Calculated properties

hafnium titanate (space group #125)
functional: DFT (PBE)
calculated min. direct gap: 3.056 eV

Sn2Pt2S7Se (space group #8), +3% axial strain in the [100] direction
functional: DFT-LDA
calculated min. direct gap: 1.336 eV